DFT results

We ran DFT-r2SCAN on YBiO4 (P21/c, monoclinic) and found that its nearest-neighbour bond length d(Bi–O) is 2.06 Å and its nearest-neighbour bond length d(Y–O) is 2.23 Å. When Ta5GaAlSn (Fmmm, orthorhombic) is calculated with DFT-r2SCAN, the Ta–Ta nearest-neighbor distance is 2.54 Å, the Al–Al nearest-neighbor distance is 2.58 Å, the nearest-neighbour bond length d(Ta–Ga) is 2.67 Å and the nearest-neighbour bond length d(Ta–Sn) is 2.83 Å.